First-principles data

formula; space group; system; theory; remark; result
Si(100)-(2×1), with one H on each dimer atom versus methylated amorphous SiO2 (a model of SiOCH), with 2.8 Si-CH3 and 1.4 OH per nm²; -; initial uptake of SiH2I2 with no inhibitor, precursor at 10 Pa; transition-state theory on optB88-vdW//r2SCAN+rVV10 (no better than guessing on published processes); "r2SCAN+rVV10 missed its lab check on sticking probabilities; first steps on ideal surfaces, not a film's selectivity; one patch of a glass that a learned potential made; the limits are for a further step that takes 1 s or no time; the slab may have a lower form; this approach missed its lab check on selectivity; uptake on H-terminated Si is rough"; "lower limit of the log10 uptake rate ratio (H-terminated Si/SiOCH) at 250 °C -6.4; lower limit of the log10 uptake rate ratio (H-terminated Si/SiOCH) at 400 °C -4.6; lower limit of the log10 uptake rate ratio (H-terminated Si/SiOCH) at 550 °C -3.4; upper bound on log10 of the ratio of the uptake rate on H-terminated Si to that on SiOCH at 250 °C -4.4; upper bound on log10 of the ratio of the uptake rate on H-terminated Si to that on SiOCH at 400 °C -3.0; upper bound on log10 of the ratio of the uptake rate on H-terminated Si to that on SiOCH at 550 °C -2.1"
reaction RuCp(CO)* → Ru(Cp)* + CO* on Ru(10-11); -; -; optB88-vdW//rev-vdW-DF2; this method puts whole depositions too far uphill; reaction energy for separately adsorbed reactants and products -0.05 eV
krypton–iodine neutral-atom pair in isolation; -; lowest electronic state found, relative to the separate atoms; scalar-relativistic LDA; not checked against measurements; interaction energy at a separation of 3.5 Å -0.143 eV
interstitial H in amorphous In-Ga-Zn oxide (In:Ga:Zn = 1:1:2); -; 162-atom sample no. 8; HSE06 (relaxed in HSE06) + transition-state theory with r2SCAN prefactors; "a learned potential made the glass; the activation energy is too high, to judge by measurements"; "log10 D (cm²/s) at 100 °C, EF at the CBM, with trapping in charge state -1 -16.2; log10 D (cm²/s) at 200 °C, EF at the CBM, with trapping in charge state -1 -13.2; log10 D (cm²/s) at 300 °C, EF at the CBM, with trapping in charge state -1 -11.3; log10 D (cm²/s) at 400 °C, EF at the CBM, with trapping in charge state -1 -9.9"
the reaction Al(C2H5)3Br* → Al(C2H5)3* + Br* on Al/Sc-terminated Al3Sc(111); -; -; harmonic transition-state theory on rev-vdW-DF2; "this method missed its lab check on barriers; no saddle was found on the path"; "log10 of the forward rate constant in s⁻¹ at 200 °C 12.5; log10 of the forward rate constant in s⁻¹ at 300 °C 12.6; log10 of the forward rate constant in s⁻¹ at 400 °C 12.7; common logarithm of the rate constant of the back reaction in s⁻¹ per site, at 300 °C and unit coverages 9.2"
SnEt4 adsorbed on hydroxylated α-Al2O3(0001), with 15.3 bridging OH per nm²; -; coverage 0.73 per nm², intact; HSE06-D3//r2SCAN+rVV10; not checked against measurements; electronic adsorption energy ΔE_ads, exothermic negative -0.91 eV
TaSi2; P6222; Li migration by the vacancy mechanism, on Si's site, paired with a vacancy of Si; PBEsol on r2SCAN geometries; "not checked against measurements; a lower, disordered structure isn't counted; activation energies built on it missed their lab check"; "migration energy along [001] 0.70 eV; upper bound on the barrier to 3D long-range migration, Em 1.33 eV; maximum saddle-point energy of the dopant-moving jumps, with the lowest dopant–vacancy pair as zero 0.27 eV"
polar orthorhombic (space group No. 29) ZrO2 co-substituted with Gd (6.25% of cation sites) and Ga (6.25% of cation sites) plus compensating O-site vacancies (3.12% of O sites); -; stress-free, one quasi-random Zr28Gd2Ga2O62 cell; HSE06 hybrid DFT; not checked against measurements; average high-frequency dielectric constant ε∞ 4.52
amorphous InGaZnO4 quenched at 270 K/ps; -; "O atom (bonded to 1 Ga and 2 Zn; 2.73 Å from the defect) at an O vacancy (charge +2; the missing O was bonded to 2 Ga and 1 Zn; nearest metals Ga at 2.1 Å, Ga at 2.7 Å, Zn at 2.7 Å, Ga at 3.4 Å and Zn at 3.9 Å)"; r2SCAN meta-GGA; "not checked against measurements; a learned potential made the glass; without the cell's charged background, about 0.2 eV higher per unit of positive charge; with the core hole its sign may differ"; "initial-state chemical shift of the O 1s binding energy from its mean in the defect-free film 0.24 eV; O 1s binding energy shift without final-state effects, relative to the same atom in the absence of the defect 0.37 eV"
the reaction MoOF3* → MoOF2* + F* on Mo(110); -; -; r2SCAN+rVV10//rev-vdW-DF2; this method puts whole depositions too far uphill; reaction energy for separately adsorbed reactants and products -0.23 eV
In-Ga-Zn oxide (amorphous, 5:1:3 metal atomic ratio); -; "O atom (bonded to 1 In, 1 Ga and 1 Zn; 3.90 Å from the defect) at an O vacancy (charge +2; the missing O was bonded to 3 In; nearest metals In at 2.1 Å, In at 2.4 Å, In at 2.5 Å, Ga at 3.1 Å and Zn at 3.5 Å)"; HSE06 on r2SCAN geometries; "such values missed their lab check; a learned potential made the glass"; nuclear quadrupole coupling constant C_Q of ¹⁷O 6.02 MHz
perovskite SrSnO3; -; (110) film at -2% biaxial strain, space group Pnma, pseudocubic axes a ≤ b, single domain at 0 K and fixed strain; r2SCAN+rVV10 with PBEsol's Born charges and ε∞; not checked against measurements; "lowest eigenvalue of ε(0) 13.4; intermediate principal static relative permittivity 13.4; ε_static (largest eigenvalue) 15.9"
overlayer of N atoms on C49-TiSi2(021) (Si termination, a < c < b); -; 1.36 nm² cell; r2SCAN+rVV10//rev-vdW-DF2; not checked against measurements; "ΔEf per adsorbate at 0.7 nm^-2 vs. N2(g), mean -1.44 eV; ΔEf per adsorbate at 2.2 nm^-2 vs. N2(g), mean -1.43 eV; ΔEf per adsorbate at 3.7 nm^-2 vs. N2(g), mean -1.42 eV; ΔEf per adsorbate at 5.9 nm^-2 vs. N2(g), mean -1.26 eV"
HBr on unpassivated, bare Ti(0001); -; coverage 0.84 per nm², intact; rev-vdW-DF2; "the program warned about an electronic state; at best metastable, as a reacted form is lower in r2SCAN+rVV10"; shortest Br_ads–Ti_surf bond distance 2.66 Å
gas-phase dissociative ionization e⁻ + HfCl(OEt) → HfCl + OEt⁺ (rearranged) + 2 e⁻; -; -; r2SCAN-D4//ωB97X-D3(BJ); "not checked against measurements; the spin-orbit correction may lower a closed shell slightly too much"; thermodynamic threshold (T = 0 K) 11.71 eV
ClF3 on the bare (110) surface of rutile SnO2; -; coverage 0.78 per nm², reacted: split into FCl (on O) and 2 × F (on Sn), 2 Cl-F bonds opened; ωB97M-V//r2SCAN+rVV10; "not checked against measurements; depends on the slab's thickness; other products may be lower"; ΔE_ads, reactive, from the gas phase (exothermic < 0) -4.57 eV
non-crystalline SiC hydrogenated to 42 at.% H (cell formula Si40C44H60); -; one N2 molecule; rev-vdW-DF2 on r2SCAN+rVV10 geometries; "not checked against measurements; the glass is a bond-switching model; in some cells the top is approximate, as no saddle converged"; "median permeation barrier over 5 cells (highest point on the lowest-barrier path through the glass, relative to the free gas) 1.99 eV; overall diffusion barrier along the optimal minimum-energy path (MEP) through the glass, referenced to the lowest-energy site (5-cell median) 1.84 eV"
In-Ga-Zn oxide (amorphous, 1:3:2 metal atomic ratio); -; O atom (bonded to 2 In and 1 Ga at 1.82 to 2.15 Å), defect-free, quenched sample 7; LAK on r2SCAN geometries; "such values missed their lab check; a learned potential made the glass"; nuclear quadrupole coupling constant C_Q of ¹⁷O 4.30 MHz
Al0.67Sc0.33N (wurtzite), O content 6.25% of anion sites, compensating cation vacancies 2.08% of cation sites; -; stress-free, one quasi-random Al31Sc16N45O3 cell, single domain; DFT-LDA; not checked against measurements; "C11 295 GPa; C12 153 GPa; C13 131 GPa; C33 183 GPa; C44 97 GPa"
an isolated pair of neutral Mg and Sb atoms; -; lowest electronic state found; scalar-relativistic r2SCAN; -; energy gap between the two lowest electronic configurations found at 2.6 Å 0.21 eV
bare W(110); -; "reaction Mo(NtBu)2(NMe2)2 → Mo(NtBu)2(NMe2)* + NMe2* (Mo(NtBu)2(NMe2)2 = bis(tert-butylimido)bis(dimethylamido)molybdenum) at a full inhibitor layer of acetic acid (bound by AcOH → C2H3O2* + ½ H2; 7.4 per nm²), less one molecule per cell,, 1.48 nm² cell, gas at 10 Pa"; transition-state theory on r2SCAN+rVV10; "not checked against measurements; from a constrained structure, not a true saddle; the inhibitors move aside, over an unknown barrier; with estimated vibrations"; "activation energy of the reaction from the adsorbed state, from the local Arrhenius slope at 250 °C 4.35 eV; log10 of the prefactor of the reaction from the adsorbed state in s⁻¹ at 250 °C 9.3; log10 of the forward rate constant from the adsorbed state (s⁻¹) at 250 °C -32.7; base-10 logarithm of the reactive sticking coefficient, 250 °C -47.6"
wurtzite GaN; P63mc; vacancy of Ga next to interstitial H, charge -1, spin 1/2, about C1 symmetry; r2SCAN on HSE06 geometries; -; "spin population summed over all Ga atoms -0.02 electrons; spin population summed over all H atoms 0.00 electrons; spin population summed over all N atoms 1.01 electrons"
Ti_Al in CoAl(110) (Al/Co-terminated, site depth 2.1 Å); -; -; rev-vdW-DF2; -; "signed vertical distance of Ti above the clean slab's top atoms -2.04 Å; Ti displacement from the ideal lattice site 0.08 Å; r(Ti–nearest Co) 2.36 Å; r(Ti–nearest Al) 2.85 Å; Ti Bader charge 1.19 e; Δr_max (host atoms) 0.04 Å"
Al-substituted SiGe (F-43m, 1.56% Al occupancy on the Ge site, 3.7×10²⁰ cm⁻³); -; ordered alloy, periodic array of neutral dopants, at the undoped r2SCAN lattice, no spin-orbit coupling; TASK on r2SCAN geometries; not checked against measurements; "εv − εF 0.208 eV; EC − EF 1.272 eV"